DFT results

According to LAK, YGe2TaO8 (I-4m2) (+4.5% uniaxial strain along [001]) has a volume of 12 Å³ per atom.

At the HSE06 level, PtCoO3 (Cmmm) shows a net magnetic moment of 0.4 μB per atom.

According to r²SCAN+rVV10, carbon diselenide (CSe2) (Cmce) has a calculated band gap of 2.7 eV.

At the TASK level, cubic perovskite strontium metasilicate (-1% isotropic strain within the (001) plane) shows a mean electron effective mass of 0.37 electron masses.